DFT results

1. ZrNb2VN4 in No. 25, substitutional Sb impurity at the Nb site (Sb_Nb) (site 1 of 2), 25% Sb doping: DFT (r2SCAN) electronic DOS in a window of about ±0.4 eV centered on the Fermi energy 0.335 states/eV per atom
2. BaAgF6 in No. 12: DFT (PBEsol) lowest optical phonon frequency at Γ (imaginary shown as negative) 21.45 cm-1
3. zinc-blende mercury selenide, substitutional Ir impurity at the Hg site (Ir_Hg), 1 in every 16 substituted: hybrid DFT (HSE06) (remark: doubtful: the moment doesn't fit the electron count, so bands are partly filled on this k-mesh) theoretical highest occupied to lowest unoccupied eigenvalue gap 0.000 eV, total spin moment ms of the cell 2.75 Bohr magnetons, largest local spin magnetic moment μ_spin 1.536 Bohr magnetons
4. CdHgSeTe in No. 160, substitutional Li impurity at the Cd site (Li_Cd), 25% Li doping: DFT (r2SCAN) cell length a 4.434 Å, c-axis lattice parameter 22.06 Å, doped-site bond distance d_avg, averaged over the 4 nearest neighbours 2.634 Å, lattice volume change on a per-atom basis -3.129 %
5. La3ZnN(11-20) surface in No. 167, 3.5 Å thin film: DFT (r2SCAN) surface energy γ 1.0 J/m^2
6. SrAg2GeS4 in No. 31: TM (remark: doubtful: it includes the strain energy of another functional's geometry) formation energy per atom -0.7 eV atom⁻¹
7. InGaAl4Sb2As4 in Cm: PET-OMAD-S (machine-learned potential) formation energy per atom -0.3 eV atom⁻¹
8. La3IrIn3Sn2 in No. 189, substitutional Y impurity at the La site (Y_La), 11.1% Y doping: HSE03 electronic DOS in a window of about ±0.4 eV centered on the Fermi energy 0.288 states/eV per atom
9. Y8Sb3Te4 in C2/m, Bi substituting for Sb (site 1 of 2), 1 in 6: hybrid DFT (HSE06) (remark: doubtful: it includes the strain energy of another functional's geometry) substitutional energy 0.7 eV
10. Ca2Zn6Si3 in No. 157, neutral Si on the Zn site (Si_Zn) (4-fold site), supercell of 33 atoms: DFT (r2SCAN) electronic DOS in a window of about ±0.4 eV centered on the Fermi energy 0.178 states/eV per atom
11. Pd7InGe2(100) surface in No. 139, 6.0 Å thin film: hybrid DFT (HSE06) electron work function 4.8 eV
12. In2S2Te in No. 109, substitutional Sb impurity at the S site (Sb_S), 1 in every 12 substituted: DFT (PBEsol) cell length a 7.512 Å, c-axis lattice parameter 11.15 Å, doped-site bond distance d_avg, averaged over the 3 nearest neighbours 2.833 Å, lattice volume change on a per-atom basis 1.071 %
13. Ni2HfGe2(100) surface in No. 129, 3.8 Å thin film: DFT (r2SCAN) electronic DOS in a window of about ±0.2 eV centered on the Fermi energy 0.622 states/eV per atom
14. MgZr3 in P4/mmm, neutral Zr vacancy (next to 12 Zr), 36-atom cell: DFT (r2SCAN) average outward breathing displacement of the defect's nearest neighbours -0.034 Å, maximum host-atom displacement 0.059 Å
15. HfPdZn4 in No. 123, neutral Pd on the Zn site (Pd_Zn) (13-fold site), supercell of 24 atoms: DFT (PBEsol) electronic DOS in a window of about ±0.4 eV centered on the Fermi energy 0.472 states/eV per atom
16. Au2BrI in No. 101: DFT (r2SCAN) (remark: doubtful: it includes the strain energy of another functional's geometry) formation energy per atom -0.2 eV atom⁻¹
17. Zr3S5Te in P31m, sheet, 1 layer: HISS electron affinity χ 5.0 eV
18. BiS2 (bismuth disulfide) in No. 12, substitutional Pb impurity at the Bi site (Pb_Bi) (site 1 of 2), 1 in every 12 substituted: r²SCAN+rVV10 (remark: doubtful: it includes the strain energy of another functional's geometry) substitutional energy 0.2 eV
19. Mg3PdGa2Al3 in P-62m: DFT (PBEsol) lowest optical phonon frequency at Γ (imaginary shown as negative) 110.7 cm-1
20. Zr5InPb3 in No. 193, substitutional Sn impurity at the In site (Sn_In), 1 in every 4 substituted: hybrid DFT (HSE06) electronic DOS in a window of about ±0.4 eV centered on the Fermi energy 0.493 states/eV per atom
21. MgCd2ZnS4(11-20) surface in No. 160, 6.0 Å thin film: DFT (PBEsol) ionization energy 6.0 eV
22. Nb2Mn3Al(10-10) surface in No. 194, 12.5 Å thin film: SevenNet-0 (machine-learned potential) surface energy γ 2.4 J/m^2
23. MgZn2O3(100) surface in No. 31, 9.7 Å thin film: vdW-DF3-opt1 electron affinity χ 4.2 eV
24. Co2N (dicobalt nitride) in No. 58, (100) slab, 10.6 Å thin film: DFT (LDA) (remark: doubtful: it includes the strain energy of another functional's geometry) surface energy γ 2.7 J/m^2